DFT results

| compound | system | functional | remark | result |
|---|---|---|---|---|
| amorphous In-Ga-Zn oxide (In:Ga:Zn = 1:3:2) | O atom (bonded to 3 Ga at 1.84 to 1.91 Å), defect-free, quenched sample 2 | r2SCAN | such values missed their lab check; a learned potential made the glass | ¹⁷O quadrupole coupling C_Q (eQV_zz/h) 5.20 MHz; asymmetry ηQ of the quadrupole coupling tensor 0.23 |
| amorphous In-Zn mixed oxide with a molar In-to-Zn ratio of 1:1 | O atom (bonded to 3 In and 1 Zn; 3.06 Å from the defect) at an O vacancy (charge 0; the missing O was bonded to 2 In and 1 Zn; nearest metals In at 1.7 Å, Zn at 2.0 Å, In at 2.2 Å, In at 3.1 Å and Zn at 3.8 Å) | HSE06 on r2SCAN geometries | such values missed their lab check; a learned potential made the glass | ¹⁷O quadrupole coupling C_Q (eQV_zz/h) 2.03 MHz |
| a-InGaZnO (In:Ga:Zn = 1:2:1) | O atom (bonded to 1 In and 2 Ga at 1.87 to 2.09 Å), quenched, defect-free, sample ID 3 | r2SCAN with semicore states | such values missed their lab check; a learned potential made the glass | ¹⁷O quadrupole coupling C_Q (eQV_zz/h) 4.98 MHz |
| a-InGaZnO (In:Ga:Zn = 1:3:6) | O atom (bonded to 1 Ga and 3 Zn; 2.84 Å from the defect) at an O vacancy (charge 0; the missing O was bonded to 1 In, 2 Ga and 1 Zn; nearest metals Ga at 1.6 Å, Ga at 1.7 Å, Zn at 1.8 Å, In at 2.8 Å and Ga at 3.2 Å) | HSE06 on r2SCAN geometries | such values missed their lab check; a learned potential made the glass | ¹⁷O quadrupole coupling C_Q (eQV_zz/h) -2.91 MHz |
| amorphous InGaZnO₄ quenched at 270 K/ps | O atom (bonded to 1 In, 1 Ga and 1 Zn; to 2 In, 1 Ga and 1 Zn without the defect; 3.58 Å from the defect) at an O vacancy holding two H (charge +2; as one H on metal and a hydroxyl; the missing O was bonded to 2 Ga and 1 Zn; nearest metals Ga at 1.8 Å, Zn at 1.9 Å, Ga at 2.4 Å, In at 2.8 Å and Zn at 3.6 Å) | LAK on r2SCAN geometries | such values missed their lab check; a learned potential made the glass; includes a lasting rearrangement of the glass | ¹⁷O quadrupole coupling C_Q (eQV_zz/h) 4.04 MHz |
| amorphous In-Ga mixed oxide with a molar In-to-Ga ratio of 1:5 | O atom (bonded to 3 Ga at 1.89 to 1.97 Å), quenched, defect-free, sample ID 1 | r2SCAN with semicore states | such values missed their lab check; a learned potential made the glass | ¹⁷O quadrupole coupling C_Q (eQV_zz/h) 7.24 MHz |
| amorphous In-Ga-Zn oxide (In:Ga:Zn = 2:1:1) | O atom (bonded to 2 In and 1 Zn; to 3 In and 1 Zn without the defect; 2.07 Å from the defect) at interstitial H (charge -1; as a hydroxyl; nearest metals In at 2.4 Å, In at 2.6 Å, Zn at 2.6 Å, In at 2.6 Å and In at 3.3 Å) | LAK on r2SCAN geometries | such values missed their lab check; a learned potential made the glass; it may ionize in a larger cell; metals trap two of the electrons, and in HSE06 such forms are almost never as stable as charge +1 | ¹⁷O quadrupole coupling C_Q (eQV_zz/h) 2.45 MHz |
| a-InGaZnO (In:Ga:Zn = 1:1:4) | O atom (bonded to 1 In and 3 Zn; 3.49 Å from the defect) at interstitial H (charge -1; as a hydroxyl; nearest metals In at 2.4 Å, Zn at 2.5 Å, In at 2.6 Å, Zn at 2.6 Å and Ga at 3.5 Å) | LAK on r2SCAN geometries | such values missed their lab check; a learned potential made the glass; it may ionize in a larger cell; metals trap two of the electrons, and in HSE06 such forms are almost never as stable as charge +1 | ¹⁷O quadrupole coupling C_Q (eQV_zz/h) 2.93 MHz |
| amorphous In-Ga oxide (In:Ga = 1:1) | O atom (bonded to 2 In and 1 Ga; 2.87 Å from the defect) at an O vacancy holding two H (charge 0; as two H on metals; the missing O was bonded to 2 In and 1 Ga; nearest metals Ga at 1.9 Å, In at 2.1 Å, In at 2.2 Å, Ga at 3.6 Å and In at 3.7 Å) | HSE06 on r2SCAN geometries | such values missed their lab check; a learned potential made the glass | ¹⁷O quadrupole coupling C_Q (eQV_zz/h) 5.39 MHz |
| a-InGaZnO (In:Ga:Zn = 4:1:1) | O atom (bonded to 3 In; to 3 In and 1 Ga without the defect; 2.72 Å from the defect) at an O vacancy holding one H (charge -1; as H on metal; the missing O was bonded to 2 In and 2 Ga; nearest metals Ga at 1.8 Å, Ga at 2.2 Å, In at 2.3 Å, In at 2.3 Å and Ga at 3.4 Å) | HSE06 on r2SCAN geometries | such values missed their lab check; a learned potential made the glass; the structure isn't a minimum in HSE06; it may ionize in a larger cell; metals trap two of the electrons, and in HSE06 such forms are almost never as stable as charge +1; the sign means little, as η is near 1 | ¹⁷O quadrupole coupling C_Q (eQV_zz/h) 3.23 MHz |
| amorphous In-Ga-Zn oxide (In:Ga:Zn = 4:2:3) | O atom (bonded to 1 In, 1 Ga and 2 Zn at 1.91 to 2.21 Å), defect-free, quenched sample 2 | r2SCAN with semicore states | such values missed their lab check; a learned potential made the glass | ¹⁷O quadrupole coupling C_Q (eQV_zz/h) 2.64 MHz |
| a-InGaZnO (In:Ga:Zn = 1:1:2) | O atom (bonded to 1 In and 3 Zn at 1.87 to 2.18 Å), quenched, defect-free, sample ID 1 | LAK on r2SCAN geometries | such values missed their lab check; a learned potential made the glass | ¹⁷O quadrupole coupling C_Q (eQV_zz/h) -2.99 MHz |
| a-InGaZnO (In:Ga:Zn = 10:1:1) | O atom (bonded to 2 In and 2 Zn; 3.27 Å from the defect) at interstitial H (charge -1; as H on metal; nearest metals In at 1.7 Å, In at 2.2 Å, Zn at 2.3 Å, Zn at 3.4 Å and In at 3.5 Å) | HSE06 on r2SCAN geometries | such values missed their lab check; a learned potential made the glass; usually not the lowest form at this charge; includes a lasting rearrangement of the glass | ¹⁷O quadrupole coupling C_Q (eQV_zz/h) -1.57 MHz |
| a-InGaZnO (In:Ga:Zn = 5:1:6) | O atom (bonded to 3 In and 1 Zn at 1.99 to 2.28 Å), quenched, defect-free, sample ID 1 | LAK on r2SCAN geometries | such values missed their lab check; a learned potential made the glass | ¹⁷O quadrupole coupling C_Q (eQV_zz/h) 2.45 MHz |
| amorphous Ga-Zn mixed oxide with a molar Ga-to-Zn ratio of 1:1 | O atom (bonded to 1 Ga and 2 Zn; 2.69 Å from the defect) at an O vacancy holding one H (charge -1; as H on metal; the missing O was bonded to 2 Ga and 2 Zn; nearest metals Ga at 1.3 Å, Zn at 1.8 Å, Zn at 2.1 Å, Zn at 3.2 Å and Zn at 3.4 Å) | LAK on r2SCAN geometries | such values missed their lab check; a learned potential made the glass; metals trap two of the electrons, and in HSE06 such forms are almost never as stable as charge +1 | ¹⁷O quadrupole coupling C_Q (eQV_zz/h) 4.44 MHz |
| a-InGaZnO (In:Ga:Zn = 3:1:2) | O atom (bonded to 2 In and 2 Zn; 2.93 Å from the defect) at an O vacancy (charge 0; the missing O was bonded to 4 In; nearest metals In at 1.7 Å, In at 2.1 Å, In at 2.2 Å, In at 2.4 Å and Ga at 3.4 Å) | LAK on r2SCAN geometries | such values missed their lab check; a learned potential made the glass; includes a lasting rearrangement of the glass | ¹⁷O quadrupole coupling C_Q (eQV_zz/h) -2.16 MHz |